DFT results

compound & space group & case & method & remark & result \\
\hline
Ni2Al3 & P-3m1 & free-standing 0.42 nm thick (10-10) film, 4 atomic layers, both faces Al-terminated, 300 K, current along [1-210] & r²SCAN & not checked against measurements; very sensitive to the Fermi level & ballistic conductance per width (Fermi level shifted by -0.2 eV) 0.990 G₀/nm; ballistic conductance per width (Fermi level shifted by -0.1 eV) 0.861 G₀/nm; ballistic conductance per width (Fermi level shifted by +0.1 eV) 3.84 G₀/nm; ballistic conductance per width (Fermi level shifted by +0.2 eV) 4.97 G₀/nm \\
C & Fd-3m & O on C's site next to Sn on C's site, charge +1, spin 1/2, about Cs symmetry & r2SCAN on HSE06 geometries & - & net spin on all the C atoms 0.90 electrons; net spin on all the O atoms 0.08 electrons; net spin on all the Sn atoms 0.01 electrons \\
wz-AlN:Sr,Hf with 12.5% Sr and 12.5% Hf as percentages of all cation sites & - & fully relaxed, one Al36Sr6Hf6N48 SQS, lowest unconstrained polarization switching pathway found for 48 f.u. & HSE06 on r2SCAN+rVV10 geometries & not checked against measurements & switching barrier 40.2 meV per formula unit \\
Ti interface diffusion at the Ru(0001) ∥ TiN(111) CSL interface (N termination) & - & 16:13 coincidence cell, rotation angle 13.9°, TiN strained by 0.3% and 0.3% & RPBE & the same calculation in r2SCAN missed its lab check; an idealized interface & energy of the substitutional Ti above the most stable state of Ti there 0.00 eV; energy of the pair of substitutional Ti and a vacancy on Ru sites above the most stable state of Ti there 0.85 eV \\
clean NiSi(010) slab (Miller indices referred to the Pnma cell with b shortest) & - & S atom (in F2S; bonded to 2 F, and to Ni of the surface) of reacted SF4 (split into F2S (on Ni) and 2 × F (on Si)), coverage 0.89 × 10¹⁴ cm⁻² & RPBE ΔSCF on r2SCAN+rVV10 geometries & its lab check passed, but had no case like this; the thin slab distorts; the surface is metastable, as it has a lower form; other products may be lower & core-level S 2p3/2 binding energy (from the Fermi level, calibrated to one measured line) 164.77 eV \\
the reaction HCHO* → HCO* + H* on Si-terminated ZrSi2(021) (axes c < a < b) & - & - & r2SCAN+rVV10//rev-vdW-DF2 & the same calculation in rev-vdW-DF2 missed its lab check & activation barrier from the adsorbed reactant 1.26 eV; energy of the transition state relative to the gas-phase reactant -0.79 eV \\
vacancy of Mo beside O on Se's site in free-standing monolayer 2H-MoSe2 & - & - & dielectric-dependent range-separated hybrid r2SCAN & - & highest stable charge 1 e; lowest stable charge -2 e \\
clean (111) surface of copper & - & surface Cu atom (bonded to 9 Cu, and to Ge of the adsorbate; level with the adsorbate-free surface's top heavy atom) beside intact adsorbed Ge(OMe)4, coverage 1.14 × 10¹⁴ cm⁻² & r2SCAN ΔSCF on r2SCAN+rVV10 geometries & its lab check passed, but had no case like this; at best metastable, as a reacted form is lower & core-level Cu 2p3/2 binding energy (from the Fermi level, calibrated to one measured line) 932.90 eV; core-level Cu 2p3/2 binding-energy shift (relative to the substrate's own line) 0.10 eV; initial-state part of the Cu 2p3/2 shift (relative to the substrate's own line) 0.18 eV; final-state (screening) part of the Cu 2p3/2 shift (relative to the substrate's own line) -0.08 eV \\
O interstitial in 2:1:2 (In:Ga:Zn) amorphous In-Ga-Zn oxide & - & where the defect of charge 0 is a peroxide species, first O coordinated to Zn at 1.95 Å and In at 2.14 Å, second to In at 2.17 and 2.34 Å & DD-PBE0 & a learned potential made the glass; not checked against measurements, and a related check on crystals missed; a single hole may be bound too weakly; one site in one model & transition level below conduction band (0/-1) 0.60 eV \\
monoclinic ZrO2 & P2_1/c & Ru incorporated on the Zr sublattice, charge 0, spin 1, about C1 symmetry, nucleus: Zr with 7 O at 2.06 to 2.30 Å, 3.34 Å from the atom with the most spin & HSE06 & hardly checked against measurements for such a metal; the isotropic part lacks core polarization & axial ⁹¹Zr hyperfine coupling b (A∥ = a + 2b) -0.73 MHz \\
interstitial O near the SiO2/Si(111) interface & - & distance to interface 2 = 5.6 Å, in a-SiO2, CN(Si) = 2 at q = 0, CN(Si) = 2 at q = -2 & r²SCAN & one site in one model; one charge is only metastable; the defect moves or rebonds away from this site; its depth differs with its charge; the same calculation in HSE06 missed its lab check & transition level above valence band of Si (0/-2) -0.29 eV; transition level above valence band of Si (-1/-2) -0.37 eV \\
glassy Si4O5N2 & - & reaction Si-O + HCl → Si-Cl + H-O of one molecule with one Si-O bond, at one 1.64 Å bond picked for a low transition state and for a low product, with the attacked Si bonded to 3 O and 1 N, and the leaving O to 2 Si at an angle of 94° to the bond, at the transition state & r2SCAN+rVV10 & a learned potential made the glass & Bader charge of the attacked Si 3.18 e; Bader charge of the leaving O -1.56 e; Bader charge of the molecule's Cl -0.72 e; Bader charge of the transferred H 0.65 e \\
wz-GaN:Be,Ge with 4.17% Be and 4.17% Ge as percentages of all cation sites & - & fully relaxed Ga44Be2Ge2N48 supercell, one special quasi-random structure & r²SCAN & not checked against measurements & electromechanical coupling kt² 1.2 % \\
reaction Ru(tmm)(CO)3* → Ru(CO)3* + tmm* on Al-terminated RuAl(100) precovered with 16.1 H per nm² & - & 1.61 nm² cell, tmm: trimethylenemethane & harmonic transition-state theory on RPBE//rev-vdW-DF2 & DFT didn't follow the whole path; may be too fast, as any rise to the separated fragments isn't counted & log10 of the forward rate constant in s⁻¹ (200 °C) 12.4; log10 of the forward rate constant in s⁻¹ (300 °C) 12.5; log10 of the forward rate constant in s⁻¹ (400 °C) 12.5; log10 of the reaction probability per collision from the gas (300 °C, if the layer doesn't block it) -4.2 \\
Mn diffusion along the Σ3 (111)[1-10] symmetric tilt grain boundary in bcc Mo & - & - & r²SCAN & this method missed its lab check & migration barrier of the pair of substitutional Mn and a vacancy on Mo sites (along [1-10]) 1.35 eV; migration barrier of the pair of substitutional Mn and a vacancy on Mo sites (along [11-2]) 1.36 eV; migration barrier of the Mn interstitial or interstitialcy (along [1-10]) 1.91 eV; migration barrier of the Mn interstitial or interstitialcy (along [11-2]) 1.91 eV \\
CH2NCCH on η2-CuAl(001) with mixed Al/Cu termination (cell axes ordered b < c < a) & - & - & detailed balance with unit sticking on rev-vdW-DF2 & this method missed its lab check on binding energies & log10 of the desorption rate constant in s⁻¹ (200 °C) -17.6; log10 of the desorption rate constant in s⁻¹ (300 °C) -11.2; log10 of the desorption rate constant in s⁻¹ (400 °C) -6.8 \\